Simulation summary

compound & symmetry & case & functional & remark & result \\
\hline
SiC & P63mc, no. 186 & P replacing Si at an edge-type threading dislocation with an a-type Burgers vector, 4H stacking, [0001] line with b = 1/3⟨11-20⟩, glide on (1-100), lowest-energy reconstruction found for the core, single defect per 10.1 Å length of dislocation & r2SCAN & this method missed its lab check in Si; may not be converged with the cell's size; a better reconstructed core would probably bind less & dislocation binding energy with the Fermi level at the middle of the band gap, positive if attractive, defect charge +1 in the bulk and 0 at the dislocation core 1.39 eV; binding energy to the dislocation in charge state +1 (positive = attractive) 1.08 eV \\
InP & F-43m & Ge on In's site at the In core of the Lomer edge dislocation, Burgers vector 1/2⟨110⟩, line along ⟨110⟩, glide plane (001), core structure: 5/7 ring, one defect per 16.7 Å of line & HSE06 on r²SCAN geometries & the same calculation in r2SCAN missed its lab check in Si; includes the potential of a charged line, which depends on the cell; the crystal between the cell's cores is strongly sheared & defect–dislocation interaction energy, attraction counted as positive, Fermi energy 0.59 eV above the valence band edge 1.29 eV; defect–dislocation interaction energy, attraction counted as positive, Fermi energy 0.91 eV above the valence band edge 1.29 eV \\
Si & Fd-3m & Si vacancy at the Frank partial of vacancy type, Burgers vector 1/3⟨111⟩, line along ⟨110⟩, fault plane (111), core structure: 5/7 ring, with every atom fourfold, one defect per 15.4 Å of line & HSE06 on r²SCAN geometries & the same calculation in r2SCAN missed its lab check; may include the metastable core's own relaxation & defect–dislocation interaction energy, attraction counted as positive, Fermi energy 0.17 eV above the valence band edge 3.17 eV; defect–dislocation interaction energy, attraction counted as positive, Fermi energy 0.92 eV above the valence band edge 2.90 eV \\
GaN & P63mc, no. 186 & substitutional Co on the Ga site at a perfect basal ⟨a⟩ screw dislocation, Burgers vector 1/3⟨11-20⟩, line along ⟨11-20⟩, core structure: shuffle set, in the middle of a six-membered ring, one defect per 12.7 Å of line & HSE06 on r²SCAN geometries & the same calculation in r2SCAN missed its lab check in Si & binding energy to the dislocation in charge state -1 (positive = attractive) 0.67 eV; binding energy to the dislocation in charge state +1 (positive = attractive) 1.09 eV; binding energy to the dislocation in charge state 0 (positive = attractive) 0.49 eV \\